Calculated properties

Ru₆Pt [C2/m, No. 12] by PBEsol => density of states within about 0.2 eV of the Fermi level 1.002 states/eV per atom, shear modulus (Hill average) 205.9 GPa, Young's modulus (Hill average) 512.6 GPa, Poisson's ratio (Hill average) 0.245, longitudinal speed of sound in a polycrystal 6.600 km/s, transverse speed of sound in a polycrystal 3.835 km/s
InGa₂P₃ [P3m1, No. 156], neutral H in an interstitial position, cell size N_atoms = 36 by r²SCAN => calculated gap between filled and empty levels 0.000 eV
Rh6In3B2Sn2 [P-62m], neutral In-on-Sn antisite, 26-atom cell, from the pure elements by r²SCAN => formation energy 0.22 eV
Ca2SCl2 [R-3m] by rev-vdW-DF2 => formation energy -2.49 eV per atom
Ba₂Au₄AlGe₃ [P4̄m2, No. 115], neutral native Ba interstitial, supercell size: 30 atoms, reference: pure elements by HSE06 (remark: doubtful: it includes the strain energy of another functional's geometry) => formation energy 2.83 eV
BaAg2SiSTe3 [P1] by r²SCAN => lattice constant a 6.511 Å, lattice constant b 6.867 Å, lattice constant c 6.967 Å
Pt₂ZnSi₂ [C2/m, No. 12] by PBEsol => bulk modulus 162 GPa
calcium fluoride(311) surface [Fm3̄m, No. 225], t_film = 11.4 Å by HISS => calculated smallest direct gap 8.547 eV [experiment: bulk CaF2 (fluorite, Fm-3m): smallest direct gap = 11.7 eV (single crystal, Γ15-Γ1 interband transition, above exciton peak, reflection spectra)]
Cu3Au-type MnNi₃ by r²SCAN => density of states within about 0.4 eV of the Fermi level 0.656 states/eV per atom, spin polarisation near the Fermi level -18.41 %, largest spin moment on one atom 3.559 μB [experiment: ordered moment = 3.2 μB (for Mn, ordered alloy)]
Co₂Cu₂Al(001) surface [I4/mmm, No. 139], t_film = 21.3 Å by LDA => surface energy 2.14 J/m²
PtSe4, sheet by HSE06 => calculated widest gap near the Fermi level 0.245 eV, calculated gap between filled and empty levels 0.245 eV
La₄Te₃S(112̄0) surface [R3̄m, No. 166], t_film = 10.9 Å by HSE06 => density of states within about 0.2 eV of the Fermi level 0.588 states/eV per atom
dihafnium silicide [I4/mcm, No. 140] by LDA => density of states within about 0.2 eV of the Fermi level 0.423 states/eV per atom
VNi₆Si [P4/mmm, No. 123], neutral vanadium vacancy, supercell size: 32 atoms, reference: pure elements by r²SCAN => formation energy 1.84 eV
Pt₂CoRu₅Al₈ [I4/mmm, No. 139] by PBEsol+DMFT => largest lasting moment of a d shell in the paramagnet 0.185 μB, largest instantaneous moment of a d shell 1.365 μB, mass enhancement of the quasiparticles 1.169
A15 Mo₃Sn [Pm3̄n, No. 223], Y substituting for Mo, 1/24 substitution by HSE06 => density of states within about 0.4 eV of the Fermi level 0.443 states/eV per atom